DFT results

BaZn₃Sn₄O₁₂ (Im-3), substitutional Dy on the Ba site by HSE (remark: 4f levels left out) → (0/+) level relative to the valence band maximum 2.95 eV, (0/+) level's depth below the conduction band minimum 0.00 eV
C5H9Cl5MoNO2 (P21), (001) surface, ending in Cl (out of HCl) over H (out of HCl) and C by r2SCAN+rVV10 → outward relaxation of surface Cl atoms relative to the slab center -0.02 Å
HfSiO4 (I41/amd), B on Si's site next to F on O's site by r²SCAN → (0/+) level relative to the valence band maximum -0.14 eV, (2−/0) level relative to the valence band maximum 5.64 eV
La2Sn0.5Zr1.5O7 (Fd-3m), random alloy by r²SCAN → alloy mixing energy E_mix 1.1 meV per atom, regular-solution interaction parameter 0.031 eV per shared site, mass per unit volume 6.19 g/cm³, volume expansion relative to Vegard's rule 0.0 %